Co_Ru at the Σ3 (112)[1$\bar{1}$0] STGB in CsCl-type RuAl, area per solute atom of 0.87 nm²; PBEsol (remark: not checked against measurements); energy of the solute at its most stable segregation site minus that on a substitutional site in bulk RuAl: 0.01 eV